First-principles data

We ran RPBE//rev-vdW-DF2 on the reaction cyclo[CCCH2CH2CH(O)CHCH2CH2]* + O* → cyclo[CCCH2CH2CCH(O)CH2CH2]* + OH* on Ir(211) (remark: not checked against measurements) and found that its reaction energy with each species adsorbed separately is 0.78 eV.